Calculated properties

DFT (PBE) run on Hg2SeTe(11-20) (space group P3m1), slab thickness = 4.6 Å finished: electron affinity (EA) = 3.9 eV
DFT (PBE) run on Si3Ge2Sn(1 0 0) (space group Imm2), H-terminated 8.0 Å slab finished: electron affinity (EA) = 3.5 eV
RPBE run on Zn2SeTe(11-20) (space group P3m1), slab thickness = 8.3 Å finished: electron affinity (EA) = 3.4 eV
DFT (PBE) run on Ta2O5(0 1 0) (space group Pmmn), slab thickness = 19.7 Å finished: electron affinity (EA) = 4.6 eV [lab value: Ta2O5 (phase not stated): electron affinity = 3.3 eV]
DFT (r2SCAN) run on orthorhombic PbO, 2D sheet, 2-layer finished: electron affinity (EA) = 2.1 eV
DFT (PBE) run on WMoO4, 2D sheet finished: electron affinity (EA) = 5.3 eV
DFT (PBE) run on Bi4SSe5, 2D sheet (remark: doubtful) finished: electron affinity (EA) = 4.9 eV
revPBE run on SrF2, slab cut parallel to the (111) plane, around 10 Å in thickness finished: electron affinity (EA) = 1.1 eV